Simulation summary

Formula & Case & Functional & Remark & Standard Gibbs energy change at 25 °C [kJ/mol] \\
\hline
aqueous conversion of [Cu(CH2N5)2(H2O)3] (square pyramidal, doublet, ligand bound by 2 ring N) to [Cu(CH2N5)2(H2O)4] (octahedral, doublet, ligand bound by 2 ring N) & balanced by liquid water; ligand, in any protonation state: 5-aminotetrazolate & LC-ωPBE-D3(BJ)/SMD//B3LYP-D4 with no outer waters & not checked against measurements & 13.7 \\
aqueous conversion of [Mn(C2H8N2)(H2O)4]²⁺ (octahedral, sextet, ligand bound by 2 amine N) to [Mn(C2H8N2)(H2O)3]²⁺ (trigonal bipyramidal, sextet, ligand bound by 2 amine N) & balanced by liquid water; ligand, in any protonation state: ethylenediamine & LC-ωPBE-D3(BJ)/SMD//B3LYP-D4 with no outer waters & not checked against measurements & 10.2 \\
the aqueous conversion of [Ge(HO2)(OH)3(H2O)] (trigonal bipyramidal, singlet, ligand bound by 1 O, protonated at O) to [Ge(HO2)(OH)3] (tetrahedral, singlet, ligand bound by 1 O, protonated at O) & balanced by liquid water; ligand, in any protonation state: peroxide & r2SCAN-D4/SMD//B3LYP-D4 with no outer waters & not checked against measurements & -14.8 \\
aqueous conversion of [Bi(HO2)2(H2O2)(OH)] (distorted seesaw, singlet, ligand bound by 2 O and 1 OH, protonated at O ×3 and coordinated O) to [Bi(HO2)3(H2O)2] (square pyramidal, singlet, ligand bound by 3 O, protonated at O ×3) & balanced by liquid water; ligand, in any protonation state: peroxide & r2SCAN-D4/SMD//B3LYP-D4 with no outer waters & not checked against measurements & 4.6 \\
the aqueous conversion of [Zn(P2O7)(H2O)4]²⁻ (octahedral, singlet, ligand bound by 2 phosphoryl O) to [Zn(P2O7)(H2O)5]²⁻ (octahedral, singlet, ligand bound by 1 phosphoryl O) & balanced by liquid water; ligand, in any protonation state: pyrophosphate & PBE0-D3(BJ)/SMD//B3LYP-D4 with no outer waters & not checked against measurements & 23.7 \\
the aqueous conversion of [CuI(H2O)4]⁺ (square pyramidal, doublet) to [CuI(H2O)5]⁺ (octahedral, doublet) & balanced by liquid water & ωB97M-V/SMD//B3LYP-D4 with 12 explicit outer waters and a learned potential's vibrations & not checked against measurements; unsure by about 10 kJ/mol & 9.0 \\
aqueous conversion of [CeBr(H2O)8]²⁺ (tricapped trigonal prismatic, doublet) to [CeBr(H2O)6]²⁺ (pentagonal bipyramidal, doublet) & water in the balanced reaction taken as liquid & r2SCAN-D4/SMD//B3LYP-D4 with no outer waters & not checked against measurements; Ce's f orbital was held fixed, which can move it by several kJ/mol & 21.0 \\
aqueous conversion of [HfCl(OH)(H2O)6]²⁺ (dodecahedral, singlet) to [HfCl(OH)(H2O)4]²⁺ (octahedral, singlet) & water in the balanced reaction taken as liquid & ωB97M-V/SMD//B3LYP-D4 with no outer waters & not checked against measurements & 8.5 \\
aqueous conversion of [Cu(OH)2(H2O)3] (square pyramidal, doublet) to [Cu(OH)2(H2O)] (T-shaped, doublet) & water in the balanced reaction taken as liquid & ωB97M-V/SMD//B3LYP-D4 with no outer waters & not checked against measurements & 14.8 \\
aqueous conversion of [Pt(C2H7NO)(H2O)2]²⁺ (square planar, singlet, ligand bound by 1 alcohol OH and 1 amine N, protonated at coordinated alcohol O) to [Pt(C2H7NO)(H2O)3]²⁺ (square planar, singlet, ligand bound by 1 amine N, protonated at alcohol O) & balanced by liquid water; ligand, in any protonation state: ethanolamine & LC-ωPBE-D3(BJ)/SMD//B3LYP-D4 with no outer waters & not checked against measurements & 10.7 \\
aqueous conversion of [WO(HO2)(O2)2(H2O)]⁻ (distorted pentagonal bipyramidal, singlet, ligand bound by 5 O, protonated at O) to [WO(H2O2)(O2)2(OH)]⁻ (pentagonal bipyramidal, singlet, ligand bound by 4 O and 1 OH, protonated at O and coordinated O) & balanced by liquid water; ligand, in any protonation state: peroxide & r2SCAN-D4/SMD//B3LYP-D4 with no outer waters & not checked against measurements; a structure keeps a stray imaginary mode & 5.5 \\
aqueous conversion of [La(H2PO4)(H2O)8]²⁺ (tricapped trigonal prismatic, singlet, ligand bound by 1 phosphoryl O, protonated at phosphoryl O ×2) to [La(H2PO4)(H2O)8]²⁺ (tricapped trigonal prismatic, singlet, ligand bound by 1 phosphoryl OH, protonated at coordinated phosphoryl O and phosphoryl O) & ligand, in any protonation state: phosphate & LC-ωPBE-D3(BJ)/SMD//B3LYP-D4 with no outer waters & not checked against measurements & 14.0 \\